C at an interstitial site near the interface between (1-100)-oriented 4H-SiC and its SiO2 overlayer, on the amorphous SiO2 side of interface 1 at 1.1 Å, 1 C + 1 O neighbours in the +2 state and 1 O in the -2 state by HISS (remark: one site in one model; one charge is only metastable; includes a wider rearrangement of the stack; its rebonding leaves an atom further out short of a bond; the same calculation in HSE06 missed its lab check) -> thermodynamic charge-state transition energy (+2/+1) measured from the valence band top of 4H-SiC -0.10 eV, thermodynamic charge-state transition energy (-1/-2) measured from the valence band top of 4H-SiC 3.89 eV